DFT results

Within rVV10, Zr3S2Se4 (P-3m1) (same cell size and shape as Pt3S2Se4) is found to have a density of states within about 0.2 eV of the Fermi level of 0.166 states/eV per atom. CaTi2Ir2 (I4/mmm) was studied in PBEsol, where its density of states within about 0.2 eV of the Fermi level equals 0.807 states/eV per atom, its shear modulus (Hill average) equals 36.30 GPa, its Young's modulus (Hill average) equals 100.2 GPa, its elastic constant C11 equals 163.2 GPa, its elastic constant C12 equals 128.0 GPa and its elastic constant C13 equals 111.9 GPa. Within HSE06, PtRh (R-3m) is found to have a density of states within about 0.2 eV of the Fermi level of 1.193 states/eV per atom and a mean Fermi velocity of 5.404 10⁵ m/s. Within PBEsol, CaAu2AgZn2 (P-3m1) is found to have a density of states within about 0.2 eV of the Fermi level of 0.333 states/eV per atom. Within vdW-DF-cx, Sr2ZnSi3 (Cm) (same cell size and shape as Sr2ZnAl3) (remark: doubtful: a control may not isolate what it is meant to, or may not be quite as described) is found to have a density of states within about 0.2 eV of the Fermi level of 0.445 states/eV per atom. Within SCAN+rVV10, BaAu2InSn (I-4m2) is found to have a density of states within about 0.2 eV of the Fermi level of 0.412 states/eV per atom. Within LDA, RuRh2Al3 (P4/mmm) (same cell size and shape as RuCo2Al3) is found to have a density of states within about 0.2 eV of the Fermi level of 0.239 states/eV per atom. Sc2AuIn (P4/mmm) (under 0.5 GPa pressure) was studied in PBEsol, where its density of states within about 0.2 eV of the Fermi level equals 0.799 states/eV per atom. gray As (R-3m) (-2% uniaxial strain along [11-20]) was studied in GAM, where its density of states within about 0.2 eV of the Fermi level equals 0.095 states/eV per atom. Within PBEsol, Pt2CuIn (I4/mmm) is found to have a density of states within about 0.2 eV of the Fermi level of 0.280 states/eV per atom, a mean Fermi velocity of 9.569 10⁵ m/s, a shear modulus (Hill average) of 62.30 GPa, a Young's modulus (Hill average) of 169.2 GPa, an elastic constant C11 of 253.8 GPa and an elastic constant C12 of 167.4 GPa. SnGe (I212121) was studied in mBEEF, where its density of states within about 0.2 eV of the Fermi level equals 0.041 states/eV per atom. Within LAK, MnP-type nickel monosilicide (Pnma) is found to have a density of states within about 0.2 eV of the Fermi level of 0.293 states/eV per atom. Within PBEsol+U, DyMn2GeSi (I4mm) (same cell size and shape as LaMn2GeSi) (remark: doubtful: the run may have ended in a false, metastable or unconverged electronic or spin state) is found to have a density of states within about 0.2 eV of the Fermi level of 1.382 states/eV per atom, a spin polarisation near the Fermi level of -67.98 % and a largest spin moment on one atom of 4.463 μB. Fe4ZrSi3 (P4/mmm) was studied in LDA (VWN), where its density of states within about 0.2 eV of the Fermi level equals 0.385 states/eV per atom. InGaAsSb (P4mm) ((001) in-plane biaxial strain of +1.5%, no out-of-plane cell relaxation) was studied in optPBE-vdW, where its density of states within about 0.2 eV of the Fermi level equals 0.393 states/eV per atom, its mean Fermi velocity equals 7.424 10⁵ m/s, its energy relative to the unstrained cell equals 3.091 meV/atom and its mean in-plane stress, positive in tension equals 1.200 GPa. BaZn2GeAl (I4mm) was studied in LDA, where its density of states within about 0.2 eV of the Fermi level equals 0.322 states/eV per atom.